ZrNb3AlN5 [Imm2], on the lattice of ZrNb3CrN5
functional: DFT-PBEsol
⟨dNN⟩: 2.139 Å
Al-site bond length averaged over the 6 nearest neighbours: 2.085 Å